Calculated properties

PBEsol run on NaSnP in R3m finished: elastic modulus C13 = 12.49 GPa, elastic modulus C33 = 49.62 GPa, elastic modulus C44 = 3.81 GPa, polycrystalline Poisson's ratio ν (Hill average) = 0.319
PBEsol run on Cu₂GaBS₄ in I4̄ finished: elastic modulus C13 = 84.43 GPa, elastic modulus C33 = 149.7 GPa, elastic modulus C44 = 63.78 GPa, polycrystalline Poisson's ratio ν (Hill average) = 0.298, polycrystalline P-wave velocity = 6.237 km/s, transverse sound velocity vt of the polycrystalline aggregate = 3.346 km/s
PBEsol run on CaIn₂PbCl₆ in R3 finished: elastic modulus C13 = 17.29 GPa, elastic modulus C33 = 18.92 GPa, elastic modulus C44 = 8.78 GPa, polycrystalline Poisson's ratio ν (Hill average) = 0.373, polycrystalline P-wave velocity = 2.787 km/s, transverse sound velocity vt of the polycrystalline aggregate = 1.255 km/s
r2SCAN run on RuRhGa2 in P4/mmm finished: elastic modulus C13 = 158.4 GPa, elastic modulus C33 = 345.9 GPa, elastic modulus C44 = 106.5 GPa, polycrystalline Poisson's ratio ν (Hill average) = 0.299, polycrystalline P-wave velocity = 5.827 km/s, transverse sound velocity vt of the polycrystalline aggregate = 3.119 km/s
HSE06 run on Sc₂YAl₂N₅ in R3m finished: elastic modulus C13 = 90.99 GPa, elastic modulus C33 = 501.8 GPa, elastic modulus C44 = 145.1 GPa, polycrystalline Poisson's ratio ν (Hill average) = 0.232, polycrystalline P-wave velocity = 9.344 km/s, transverse sound velocity vt of the polycrystalline aggregate = 5.519 km/s
PBEsol run on TiSiC₂ in R3m finished: elastic modulus C13 = 101.6 GPa, elastic modulus C33 = 372.0 GPa, elastic modulus C44 = 24.10 GPa, polycrystalline Poisson's ratio ν (Hill average) = 0.347
PBEsol run on RbAsTe₂ in R3m finished: elastic modulus C13 = 20.65 GPa, elastic modulus C33 = 57.51 GPa, elastic modulus C44 = 18.53 GPa, polycrystalline Poisson's ratio ν (Hill average) = 0.268, polycrystalline P-wave velocity = 3.251 km/s, transverse sound velocity vt of the polycrystalline aggregate = 1.831 km/s
PBEsol run on InScMo₂O₈ in P3̄m1 finished: elastic modulus C13 = 19.50 GPa, elastic modulus C33 = 37.81 GPa, elastic modulus C44 = 12.51 GPa, polycrystalline Poisson's ratio ν (Hill average) = 0.301, polycrystalline P-wave velocity = 4.015 km/s, transverse sound velocity vt of the polycrystalline aggregate = 2.140 km/s